First-principles data

| crystal | system | functional | remark | Ga 2p3/2 chemical shift referenced to the substrate's own Ga 2p3/2 line [eV] | Ga 2p3/2 XPS shift due to initial-state effects, measured from the substrate's own peak [eV] | final-state relaxation term in BE(Ga 2p3/2) − BE(substrate Ga 2p3/2) [eV] |
|---|---|---|---|---|---|---|
| non-crystalline InGaZnO$_{4}$ carrying 6.9 OH per nm² of surface | surface Ga atom (bonded to 5 O; 1.4 Å below the adsorbate-free surface's top heavy atom) beside intact adsorbed Si2Cl6, coverage 0.86 per nm² | r2SCAN ΔSCF on r2SCAN+rVV10 geometries | its lab check passed, but had no case like this; one small patch, and a learned potential made the glass; the surface is metastable, as it has a lower form; at best metastable, as a reacted form is lower; a bond of the surface opens | -0.19 | -0.61 | 0.42 |